First-principles data

At the r²SCAN+rVV10 with HSE06 band edges level, Y at the Mo position in 2H-MoS₂ (remark: a charge may not be stable; this method missed its lab check) shows a lower limit of the stable charge states of -3 e.
At the HSE level, B on O's site in cubic Y2O3 (Ia-3) (remark: a charge may not be stable; the carriers may be the host's own; a further charge may be stable) shows a lower limit of the stable charge states of -3 e.
According to HSE, Zr on W's site in 2H-WSe2 (P63/mmc) has a lower limit of the stable charge states of -2 e.
At the DD-RSH-CAM level, the Ni interstitial in hexagonal La₂O₃ (remark: a lower state may be missing; a charge may not be stable; a further charge may be stable; this method missed its lab check) shows a lower limit of the stable charge states of -2 e.